First-principles data

compound  symmetry  case  method  remark  LDA-calculated energy gap [eV]
Gd₂GaSbO₇  Imma  compare: mixture  LDA  -  2.64
TmZnSn2  P4/nmm  compare: mixture  LDA  4f levels left out  0.00